First-principles data

Task: estimate the mBJ result for BiGeS4Sb (space group I-4m2, No. 119).
Answer: calculated E_gap 0.00 eV

Task: estimate the PBE+D3(BJ) result for NbS2Se2W (space group P-6m2, No. 187).
Answer: calculated density 7.193 g/cm3, average nearest-neighbor distance ⟨dNN⟩ 2.501 angstrom, length of lattice vector a 3.275 angstrom, lattice parameter c 12.40 angstrom and average nearest-neighbor distance at the 6-coordinate Nb site 2.568 angstrom